First-principles data

Calculations on a (100)-oriented surface of iridium oxide IrO₂ (P4₂/mnm) (d_slab = 11.2 Å) with PBEsol yield a density of states within about 0.2 eV of the Fermi energy of 0.800 states/eV per atom.

Calculations on Cu2SiO4 (I41/amd) with PBEsol yield a density of states within about 0.4 eV of the Fermi energy of 0.221 states/eV per atom, a spin polarization near the Fermi level of -7.10 % and a largest atomic spin magnetic moment of 0.593 μ_B.